We ran r2SCAN ΔSCF on r2SCAN+rVV10 geometries on an O atom (in C4H10AlO4; bonded to H and O) of the adsorbed product of the step O-AlMe(OiPr)* + O3 → O-AlMe(OCMe2-OOOH)* (earlier: AlMe2(OiPr) monomer binds at O-H and loses Me as CH4) on α-cristobalite SiO2(101) with 4.9 single silanols per nm² (coverage 0.61 per nm²) (remark: not checked against measurements; the product may have lower forms) and found that its initial-state O 1s CLS vs O bonded to O in O3(g) is -1.31 eV.